Compound & Symmetry & Method & Remark & Net magnetic moment [μB per atom] \\
\hline
Ca4MgTeSe4 & I4/m & r²SCAN+rVV10 & - & 0.0 \\
trigonal ErCuZn₂O₄ & No. 164 & r2SCAN meta-GGA & 4f moments left out & 0.0 \\
BiScS3 & Fddd & r²SCAN+rVV10 & - & 0.0 \\
BeAl4P4Se & Pmn21 & r2SCAN meta-GGA & - & 0.0 \\